Computed values

Bi at the Sn position in HfS2Se2Sn (P-3m1) (1 in every 4 substituted) was studied in DFT-LDA (remark: doubtful), where its net spin moment of the cell equals 0.350 μB and its largest spin moment on one atom equals 0.038 μB.
Within DFT-LDA, a neutral K self-interstitial in Br6CdK4 (R-3c) (44-site supercell) (remark: doubtful: the moment doesn't fit the electron count, so bands are partly filled on this k-mesh) is found to have a net spin moment of the cell of 0.752 μB and a largest spin moment on one atom of 0.368 μB.